With DFT (r2SCAN), we obtain for RuAsP in Pmn2₁ a position of the strongest infrared absorption band of 276 cm^-1, an IR intensity of the most intense mode of 699 km/mol, an IR intensity summed over all modes of 2289 km/mol and a highest polar longitudinal optical phonon frequency of 464 cm^-1.